Within r2SCAN+rVV10, the reaction O-H* + O-AlMe(OiPr)* → (O)2Al(OiPr)* + CH4 (later ligand exchange; following O-H* + AlMe2(OiPr) → O-AlMe(OiPr)* + CH4; the grafted Al is bonded to one O and one OH of the surface) on a-SiO₂ with 4.1 OH/nm² (surface cell area 1.45 nm²) (remark: this method missed its lab check on barriers; a higher saddle may lie on the way; one patch of a glass that a learned potential made) is found to have an activation energy E_a of 0.87 eV. Within r2SCAN+rVV10, the etch step (*Si)2SiF2 + HF(g) → (*Si)SiF3 + *SiH (HF breaking the Si-Si back bond; once the site has reacted with 1 F2) on Si(100)-(2×1) slab fully F-capped at the dimers, one F per dimer atom (surface unit cell of 1.18 nm²) (remark: this method missed its lab check on barriers) is found to have an E(TS) − E(adsorbed state) of 1.38 eV, a TS energy relative to separated reactants of 1.01 eV, an E_a,rev of 2.35 eV and a maximum energy climb along the reaction path, from any state to a later one of 1.38 eV.